* the gas-phase dissociative ionization e⁻ + SiF2ClI → SiF2I + Cl⁺ + 2 e⁻: CCSD(T)//ωB97X-D3(BJ) (remark: not checked against measurements) thermochemical threshold energy at 0 K 17.69 eV
* pristine Pt(111), reaction Mo(MeCp)(CO)2(NO) → C8H6MoNO3* + H* (by C-H scission; Mo(MeCp)(CO)2(NO) = dicarbonyl(methylcyclopentadienyl)(nitrosyl)molybdenum), 1.07 nm² cell: rev-vdW-DF2//r²SCAN+rVV10 (remark: r2SCAN+rVV10 missed its lab check on barriers; its electronic state is in doubt) activation barrier (from the adsorbed state) 0.82 eV, transition-state energy (relative to the separated reactants) -1.89 eV
* non-crystalline Ga-Zn oxide of metal composition Ga:Zn = 5:1, O atom (bonded to 3 Ga; 3.42 Å from the defect) at interstitial H (charge +1; as a hydroxyl; nearest metals Zn at 2.4 Å, Ga at 2.6 Å, Ga at 2.6 Å, Zn at 2.8 Å and Zn at 2.8 Å): HSE06 on r²SCAN geometries (remark: such values missed their lab check; a learned potential made the glass) quadrupole coupling C_Q of ¹⁷O 6.27 MHz
* Mg at the (11-21)[1-100] symmetric tilt grain boundary in hcp Ru, substituting on the most open Ru site, one solute atom per 0.84 nm²: r2SCAN meta-GGA (remark: this method missed its lab check) segregation energy from a substitutional site in bulk Ru (negative if bound) -0.61 eV
* the gas-phase dissociative electron attachment e⁻ + CuF → Cu + F⁻: B2GP-PLYP-D3(BJ)//ωB97X-D3(BJ) (remark: not checked against measurements) thermochemical threshold energy at 0 K 0.77 eV
* gas-phase dissociative electron attachment e⁻ + HfCl3(NHtBu) → HfCl3 + NHtBu⁻: B2GP-PLYP-D3(BJ)//ωB97X-D3(BJ) (remark: not checked against measurements) thermochemical threshold energy at 0 K 3.93 eV
* gaseous Rh(C15H23Si2)(cod) (C15H23Si2 has SMILES C[Si](C)(C)c1cc([Si](C)(C)C)[c-]2ccccc12), from the crystal with space group P21/c, 4 formula units per primitive cell, hypothetical packing copied from the Co analogue: rev-vdW-DF2 dipole moment 0.80 D, mean Rh-C bond length 2.221 Å
* the gas-phase dissociative electron attachment e⁻ + RhH(PF3)4 → RhH(PF3)3⁻ + PF3: r²SCAN-D4//ωB97X-D3(BJ) (remark: not checked against measurements) thermochemical threshold energy at 0 K -0.63 eV
* ordinary Ge–Ge bond in the vicinity of the Ge(001)/GeO2 interface, 1.1 Å into the Ge from interface 1, total charge 0, reaction: Ge-Ge + HF → Ge-F + H-Ge: r2SCAN meta-GGA (remark: one path at one site in one model; more than one step, with one saddle converged; not checked against measurements) forward barrier 2.47 eV, reverse barrier 1.21 eV
* CH2CHCCH adsorbed on Al-terminated Al3Ta(110): r²SCAN+rVV10//rev-vdW-DF2 (remark: the same calculation in rev-vdW-DF2 missed its lab check) adsorption energy (negative if bound) -2.21 eV, formation energy (against CH4(g) and H2(g)) 5.42 eV
* gas-phase dissociative electron attachment e⁻ + PH2(NEtMe) → PH(NEtMe)⁻ + H: PBE0-D3(BJ)//ωB97X-D3(BJ) (remark: not checked against measurements) thermochemical threshold energy at 0 K 2.34 eV
* pristine W(110), reaction AlMe2(OiPr) → AlC4H10O* + CH3* (AlMe2(OiPr) = isopropoxodimethylaluminium) at a full inhibitor layer of acetic acid (bound by AcOH → C2H3O2* + ½ H2; 7.4 per nm²), 1.48 nm² cell, gas at 10 Pa: transition-state theory on rev-vdW-DF2//r²SCAN+rVV10 (remark: not checked against measurements; from a constrained structure, not a true saddle; with estimated vibrations) log10 of the rate constant of the reaction from the adsorbed state in s⁻¹ (250 °C) -60.4